{"formula": "Co3Ge2", "sg": "C2/m, monoclinic", "xc": "GGA-PBEsol", "calculated VBM–CBM gap [eV]": 0.0}
{"formula": "L10 CoPt", "sg": "P4/mmm, tetragonal", "case": "Co-site Bi (Bi_Co), 1 in 16", "xc": "GGA-PBEsol", "DOS near E_F (about ±0.4 eV) [states/eV per atom]": 1.124, "spin polarisation near the Fermi level [%]": -60.14, "maximum site-projected spin moment [μ_B]": 1.935}
{"formula": "InGa3Al2P6", "sg": "C2, monoclinic", "case": "neutral P self-interstitial (P_i), 36-atom cell", "xc": "GGA-PBEsol", "remark": "doubtful: the moment doesn't fit the electron count, so bands are partly filled on this k-mesh", "calculated largest gap near E_F [eV]": 0.536, "calculated highest occupied to lowest unoccupied eigenvalue gap [eV]": 0.000}
{"formula": "MnSbS2Br", "sg": "C2/m, monoclinic", "xc": "DFT-LDA", "calculated largest gap near E_F [eV]": 0.366, "calculated highest occupied to lowest unoccupied eigenvalue gap [eV]": 0.366}
{"formula": "Ti2Nb2CN3", "sg": "P4/mmm", "case": "(110) surface, 6.5 Å film", "xc": "r2SCAN meta-GGA", "remark": "doubtful", "DOS near E_F (about ±0.2 eV) [states/eV per atom]": 0.446}
{"formula": "ordered Hf0.4Zr0.2Ti0.4S2", "sg": "C2/m, monoclinic", "case": "two-dimensional (2D) nanosheet, 1 layer", "xc": "r2SCAN+D3(BJ)", "mean NN distance [angstrom]": 2.469, "out-of-plane distance between the outermost atoms [angstrom]": 2.918, "a [angstrom]": 3.561, "cell parameter along the b axis [angstrom]": 30.77}
{"formula": "Ti6Al2C", "sg": "Fm-3m, cubic", "case": "(111) face, 4.7 Å film", "xc": "r2SCAN meta-GGA", "total magnetic moment per atom [μ_B/atom]": 0.9}
{"formula": "TaPt9Ga2", "sg": "P4/mmm, tetragonal", "case": "Ga-site Cd (Cd_Ga), 1 in 8", "xc": "SG4", "remark": "doubtful: it includes the strain energy of another functional's geometry", "substitution energy [eV]": 1.0}
{"formula": "Al2SnWO8", "sg": "Cm", "case": "Sb substituting for Sn, 1 in 4", "xc": "r2SCAN meta-GGA", "substitution energy [eV]": 1.1}
{"formula": "Ca5InSi2", "sg": "Fmmm", "case": "neutral Si interstitial, 32-atom cell", "xc": "r2SCAN meta-GGA", "displacement d_max of the most displaced host atom [angstrom]": 0.968}
{"formula": "monoclinic BaIrO3", "sg": "C2/m", "case": "Co substituting for Ir (site 2 of 4), 1 in 6", "xc": "HSE06 hybrid DFT", "net magnetic moment of the simulation cell (spin only) [μ_B]": 4, "maximum site-projected spin moment [μ_B]": 0.837}
{"formula": "TaW2Mo", "sg": "Imm2, orthorhombic", "case": "(010) face, 6.7 Å film", "xc": "HSE06 hybrid DFT", "remark": "doubtful", "DOS near E_F (about ±0.2 eV) [states/eV per atom]": 0.673}
{"formula": "NaCaCrH6", "sg": "F-43m, cubic", "case": "Cr-site Zn (Zn_Cr), 1 in 4", "xc": "GGA-PBEsol", "net magnetic moment of the simulation cell (spin only) [μ_B]": 10, "maximum site-projected spin moment [μ_B]": 2.120}
{"formula": "TaRuCuPt3", "sg": "R3m", "xc": "HSE06 hybrid DFT", "calculated VBM–CBM gap [eV]": 0.0}
{"formula": "Ba8Au2P", "sg": "C2/m, monoclinic", "case": "(100) face, 13.2 Å film", "xc": "GGA-PBEsol", "DOS near E_F (about ±0.2 eV) [states/eV per atom]": 0.938}
{"formula": "Sr2PtZn3Ge4", "sg": "P-4m2, tetragonal", "case": "neutral vacancy on the Zn sublattice (V_Zn) (5-fold site), 30-atom cell", "xc": "DFT-LDA", "DOS near E_F (about ±0.4 eV) [states/eV per atom]": 0.386}
{"formula": "ordered Cd0.5Hg0.5S", "sg": "I-42d, tetragonal", "case": "(110) face, 4.1 Å film", "xc": "HSE06 hybrid DFT", "ionisation energy [eV]": 6.3}
{"formula": "Fr3As", "sg": "P63/mmc, hexagonal", "case": "neutral H interstitial (H_i), 24-atom cell", "xc": "r2SCAN+D4", "remark": "doubtful", "DOS near E_F (about ±0.4 eV) [states/eV per atom]": 0.920}
{"formula": "Sc2S", "sg": "P63mc", "case": "Cl substituting for S, 1 in 8", "xc": "r2SCAN meta-GGA", "a [angstrom]": 3.529, "c [angstrom]": 11.51, "average nearest-neighbor distance at the 6-coordinate dopant site [angstrom]": 2.642, "per-atom volume change ΔV/V_0 [%]": -0.014}
{"formula": "Be12Nb", "sg": "I4/mmm, tetragonal", "case": "neutral Nb-on-Be antisite (Nb_Be) (12-fold site), 52-atom cell, Nb-rich", "xc": "MACE-MPA-0 (machine-learned potential)", "ΔE_f [eV]": 3.5}
{"formula": "ordered In0.5Ga1.5S3", "sg": "P1, triclinic", "xc": "PET-OMat-S+D3(BJ) (machine-learned potential)", "Debye temperature Θ_D from the average sound velocity [K]": 287.5}
{"formula": "ZrAgAl", "sg": "P-62m", "xc": "PET-OMAD-S (machine-learned potential)", "elastic stiffness constant C44 [GPa]": 73.04, "ν (Hill average)": 0.307, "speed of sound (longitudinal, polycrystalline) [km s⁻¹]": 5.231, "transverse elastic wave velocity in the polycrystal [km s⁻¹]": 2.761, "Debye temperature Θ_D from the average sound velocity [K]": 348.8}
{"formula": "ordered ZrSe0.5Te1.5", "sg": "P-3m1, trigonal", "xc": "r2SCAN+D3(BJ)", "mean atomic volume [A^3/atom]": 30}
{"formula": "ordered CuZn0.5Cd0.5GaS3", "sg": "P1, triclinic", "xc": "GGA-PBEsol", "B_0 [GPa]": 79}